Simulation summary

HSE06 hybrid DFT run on wurtzite gallium nitride, Be-Ca pair (Be_Ga–Ca_Ga), net spin 1 μB at charge -1 and 0 μB at charge -2 (remark: the pair isn't bound at some charges; such values missed their lab check) finished: relaxation energy (charge -1, from the geometry of charge -2) = 0.63 eV, Huang Rhys factor (charge -1, from the geometry of charge -2) = 14, effective phonon energy (charge -1, along the -1/-2 configuration coordinate) = 38 meV, relaxation energy (charge -2, from the geometry of charge -1) = 0.68 eV, Huang Rhys factor (charge -2, from the geometry of charge -1) = 15, effective phonon energy (charge -2, along the -1/-2 configuration coordinate) = 40 meV